DFT results

r2SCAN meta-GGA run on Heusler YAu2In (Fm-3m) finished: calculated bandgap = 0.00 eV
r2SCAN meta-GGA run on lanthanum tantalum oxynitride (Pm) finished: calculated density = 8.95 g/cm^3, energy of cohesion = 7.06 eV atom⁻¹
r2SCAN meta-GGA run on Sm2Au2Cd (P4/mbm) finished: formation enthalpy = -0.81 eV atom⁻¹
r2SCAN meta-GGA run on Y2IrIn8 (P4/mmm) finished: total magnetic moment per atom = 0.00 Bohr magnetons per atom
r²SCAN+D4 run on Sb3AsO2S4 (P1) finished: cell volume per atom = 21.1 Å3/atom
HSE06 hybrid DFT run on scandium thiophosphate (P-1) finished: calculated minimum direct band gap = 2.92 eV
r²SCAN+rVV10 run on CsIF2 (C2/m) finished: formation enthalpy = -2.05 eV atom⁻¹
r2SCAN meta-GGA run on Sr2Re3O12Cl (P-1) finished: cell volume per atom = 19.4 Å3/atom